Calculated properties

| compound | space group | case | functional | remark | result |
|---|---|---|---|---|---|
| YScGe2O7 | C2 | neutral O vacancy (site 3 of 4), 33-atom cell | HSE06 | - | calculated widest band gap in the vicinity of the Fermi level 4.580 eV; calculated gap between the highest occupied and lowest unoccupied levels 4.580 eV |
| Mg3NiPd2Ga3 | No. 189 | - | HSE06 | doubtful | density of states N(E) averaged over approximately EF ± 0.4 eV 0.278 states/eV per atom |
| MgHg2Se3 | No. 8 | - | r2SCAN | - | elastic Debye temperature θD 165.6 K |
| ZnGePAs | Cc | (010) surface, 11.8 Å film | PBEsol | - | ionization energy 5.11 eV |
| Mn2Cr3AlSe8 | No. 166 | - | r2SCAN | - | average electron effective mass 0.44 m_e |
| ordered SrHf0.75Ti0.25O3 | No. 2 | neutral vacant strontium site (VSr) (8-fold site), 40-atom host supercell, chemical potentials taken from the elemental phases | r2SCAN | - | formation energy E_f 9.58 eV |
| Mg2LaCo9 | No. 12 | neutral lanthanum-on-magnesium antisite (LaMg), supercell of 36 atoms | PBEsol | - | average displacement of first-nearest-neighbor atoms away from the defect site 0.075 Å; max. displacement of host atoms 0.095 Å |
| SrLaAsSe | No. 160 | bismuth atom occupying a selenium lattice site (BiSe), 1/7 substitution | rSCAN | doubtful | net μ_spin per cell 1 μB |
| Cs2GeAs2 | No. 72 | neutral vacant germanium site (VGe), supercell of 30 atoms | r2SCAN | - | calculated widest band gap in the vicinity of the Fermi level 0.486 eV; calculated gap between the highest occupied and lowest unoccupied levels 0.000 eV |
| LiZrCuAu3 | No. 160 | - | MS0 | - | volume per atom 16.8 A^3/atom |
| FeNi3Ga12 | No. 38 | - | LDA | - | calculated E_gap 0.00 eV |
| ZrTaN3 | Pnma | (100) surface, 11.4 Å film | PBEsol | - | calculated E_gap 0.28 eV |
| ordered Sn0.1875Si0.8125 | No. 8 | neutral vacant tin site (VSn) (site 1 of 3), 48-atom supercell, Si-rich conditions | PBEsol | doubtful | formation energy E_f 2.54 eV |
| Pb4CdS5 | No. 87 | (001) face, 8.8 Å thin film | r2SCAN | - | E_vac − E_CBM 3.25 eV |
| ordered Si0.5Ge0.25Sn0.25 | No. 164 | phosphorus atom occupying a germanium lattice site (PGe), 1/8 substitution | HSE06 | doubtful: it includes the strain energy of another functional's geometry | substitution energy 0.69 eV |
| NpTe | Fm-3m | - | r2SCAN | - | density of states N(E) averaged over approximately EF ± 0.4 eV 1.673 states/eV per atom; spin polarization around the Fermi energy 73.99 %; maximum spin magnetic moment on a single atom 4.111 μB |
| Li3IrO4 | No. 2 | sodium atom occupying a lithium lattice site (NaLi) (site 1 of 2), 1/18 substitution | r2SCAN | - | net μ_spin per cell 0.000 μB; maximum spin magnetic moment on a single atom 0.918 μB |
| CrRu2 | No. 62 | - | r2SCAN+rVV10 | doubtful: it includes the strain energy of another functional's geometry | heat of formation 0.16 eV per atom |
| TiVCoAl | - | thin film exposing the (110) face, ca. 8 Å thick, outermost aluminum exchanged for gallium | r2SCAN | doubtful | magnetic moment per atom 0.75 Bohr magnetons per atom |
| LiH2OCl | No. 51 | bromine atom occupying a chlorine lattice site (BrCl), 1/8 substitution | r2SCAN+rVV10 | - | substitution energy 0.43 eV |
| ScPtPdIn | F-43m | - | HSE06 | doubtful: it includes the strain energy of another functional's geometry | heat of formation -1.10 eV per atom |
| Ga3Al2N3As2 | No. 8 | - | r2SCAN | - | avg. distance from As to its 4 NNs 2.365 Å |
| SrGa2Se2Te2 | No. 66 | chlorine atom occupying a selenium lattice site (ClSe), 1/8 substitution | HSE06 | - | calculated widest band gap in the vicinity of the Fermi level 1.742 eV; calculated gap between the highest occupied and lowest unoccupied levels 0.000 eV |
| TiAg4 | No. 87 | (100) face, 6.4 Å thin film | HSE06 | doubtful: it includes the strain energy of another functional's geometry | surface energy σ 1.53 J/m^2 |